Computed values

With r2SCAN+rVV10, we obtain for cubic Cu2MnTe2 [F-43m] a formation energy of -0.23 eV/atom. Calculations on monoclinic ordered Zr0.5Ti0.5S3 [Pm] with HSE06+D3 yield a volume of 18.6 Å³/atom. Calculations on CuHg2InS4 [I-4] with r2SCAN yield a volume of 23.5 Å³/atom. Calculations on an orthorhombic CuNbSi(101) slab [Pnma] with r2SCAN yield a surface energy of 2.33 J/m2.